DFT results

Crystal, System, Functional, Remark, Energy of the transition state relative to the gas-phase reactant [eV]
the reaction (CH3)2NNH2* → N(CH3)2* + NH2* on Ru(0001) precovered with 0.6 cymene per nm², "1.59 nm² cell, cymene: p-cymene", RPBE//rev-vdW-DF2, any barrier to entering the layer is left out, 0.09
CH3CH2I* dissociation to C2H5* and I* on the PhEt-covered Mo(110) surface (1.7 PhEt/nm²), "1.75 nm² cell, PhEt: ethylbenzene", optB88-vdW//rev-vdW-DF2, the same calculation in rev-vdW-DF2 missed its lab check on clean surfaces' barriers; a structure isn't fully relaxed; the search may have missed a lower arrangement of the layer; any barrier to entering the layer is left out, -1.08
chd* → cyclo[CH2CHCHCHCHCH]* + H* on Ir(111) with 2.9 CH2CHCH2 nm⁻² preadsorbed, "1.03 nm² cell, chd: 1,3-cyclohexadiene", RPBE//rev-vdW-DF2, "the layer rearranges into a higher form than its reference, and a lower one may exist; any barrier to entering the layer is left out", 1.54
dissociation of Rh(acac)(CO)2* into Rh(CO)2* and acac* on Rh(111) holding 15.9 Zn adatoms per nm², "1.57 nm² cell, acac: acetylacetonate", RPBE//rev-vdW-DF2, the saddle is mainly another motion than the bond's breaking, 1.06
reaction Co(iPr-dad)2* → Co(CH3CH(CH3)NCHCNCH(CH3)CH3)(iPr-dad)* + H* on Si-terminated CoSi2(111) precovered with 2.0 N(CH3)2 per nm², "1.49 nm² cell, iPr-dad: 1,4-diisopropyl-1,4-diazabutadiene", rev-vdW-DF2, "this method missed its lab check on clean surfaces' barriers; the barrier may be too high, as the path starts above the reactants' lowest state; any barrier to entering the layer is left out", -0.31